At the HSEsol level, a sheet of molybdenum telluride MoTe$_{2}$ shows a valence band maximum below the vacuum level of 5.3 eV.